HSE06 predicts that Ca₂YAg (#99) has a density of states within about 0.2 eV of the Fermi level of 0.888 states/eV per atom and a mean Fermi velocity of 3.465 10⁵ m/s. r2SCAN+D3(BJ) gives a (100) slab of Au₂Ag (#63) (4.1 Å thin film) (remark: doubtful) a density of states within about 0.2 eV of the Fermi level of 0.273 states/eV per atom.